Computed values

compound; space group; system; theory; S (900 K, doping 1e+18 cm⁻³) [μV K⁻¹]; S (900 K, doping 1e+19 cm⁻³) [μV K⁻¹]; S (900 K, doping 1e+20 cm⁻³) [μV K⁻¹]; S (900 K, doping 1e+21 cm⁻³) [μV K⁻¹]
BaCa4Se5; C2/m; electrons; r2SCAN + SOC; -639; -441; -248; -81
Ba3GeS5; Pnma; electrons; HSE06 + SOC; -678; -480; -283; -101